Calculated properties

ωB97M-V/SMD//B3LYP-D4 with no outer waters gives [AsCl₂(OH)₂]⁻ in aqueous solution (seesaw-shaped, spin multiplicity 1) a net atomic charge of arsenic from intrinsic atomic orbitals of 1.18 e, a mean IAO partial charge on the Cl ligands of -0.63 e, an average IAO charge per hydroxide ligand of -0.46 e and a partial charge on the most positive H atom from intrinsic atomic orbital analysis of 0.394 e.